DFT results

Calculations on ZnHg4SSeTe3 in No. 8 (at the lattice parameters of CdHg4SSeTe3) with PBEsol yield a lowest q = 0 optical phonon frequency ν_opt (minus sign if imaginary) of 21.66 cm⁻¹. With vdW-DF-cx, we obtain for NaAsTe2 in No. 166 a lowest q = 0 optical phonon frequency ν_opt (minus sign if imaginary) of 91.95 cm⁻¹. Calculations on FeSi-type RuSi in No. 198 ([001] axis strained by +3%, remaining dimensions unchanged) with r2SCAN yield a lowest q = 0 optical phonon frequency ν_opt (minus sign if imaginary) of 161.6 cm⁻¹. With PBEsol, we obtain for Mg5ZnO6 in P-6m2 (+1% biaxial strain in the (11-20) plane) a lowest q = 0 optical phonon frequency ν_opt (minus sign if imaginary) of 113.8 cm⁻¹, an average κL at 300 K of 26.00 W/m·K, a κL perpendicular to c at 300 K of 25.95 W/m·K, a κL along the c axis at 300 K of 26.12 W/m·K and a mean κ_lat of the monoisotopic crystal at T = 300 K of 26.99 W/m·K. With EAM (force field), we obtain for TiPdAl in P63/mmc a lowest q = 0 optical phonon frequency ν_opt (minus sign if imaginary) of -31.53 cm⁻¹. Calculations on BaMgAsBr in No. 129 (-2% isotropic strain within the (110) plane) with PBEsol yield a lowest q = 0 optical phonon frequency ν_opt (minus sign if imaginary) of 49.31 cm⁻¹. With HSE06, we obtain for Fe2BC in No. 38 a lowest q = 0 optical phonon frequency ν_opt (minus sign if imaginary) of 107.1 cm⁻¹. Calculations on K2InBiI6 in No. 148 with PBEsol yield a lowest q = 0 optical phonon frequency ν_opt (minus sign if imaginary) of 29.06 cm⁻¹. Calculations on LiNbOsSi in F-43m with MACE-MPA-0+D3(BJ) (machine-learned potential) yield a lowest q = 0 optical phonon frequency ν_opt (minus sign if imaginary) of 183.7 cm⁻¹. Calculations on InSiTe2S in No. 5 (at 2 gigapascals) with PET-OMat-S+D3(BJ) (machine-learned potential) yield a lowest q = 0 optical phonon frequency ν_opt (minus sign if imaginary) of 27.83 cm⁻¹. With rVV10, we obtain for SnGe3Se3Te in No. 6 a lowest q = 0 optical phonon frequency ν_opt (minus sign if imaginary) of 26.35 cm⁻¹. With PBEsol, we obtain for K2ScInO4 in P2/m a lowest q = 0 optical phonon frequency ν_opt (minus sign if imaginary) of 111.2 cm⁻¹, an average ε∞ of 3.940 and an isotropically averaged refractive index n(λ → ∞) of 1.985. With r2SCAN+D3(BJ), we obtain for S in No. 63 (at 4 gigapascals) a lowest q = 0 optical phonon frequency ν_opt (minus sign if imaginary) of 89.21 cm⁻¹. Calculations on Ca3InO in Pm-3m with PBEsol yield a lowest q = 0 optical phonon frequency ν_opt (minus sign if imaginary) of 110.4 cm⁻¹. With AM05, we obtain for LaYAgZn in No. 216 a lowest q = 0 optical phonon frequency ν_opt (minus sign if imaginary) of 79.84 cm⁻¹. Calculations on NiZrO3 in No. 148 (+1.5% isotropic strain within the (10-10) plane) with MACE-MPA-0 (machine-learned potential) yield a lowest q = 0 optical phonon frequency ν_opt (minus sign if imaginary) of 145.6 cm⁻¹.